4H-SiC in P63mc | PBE | lattice parameter along the a axis 3.099 Å | c 10.14 Å [lab value: a = 3.081, c = 10.085 Å (4H)]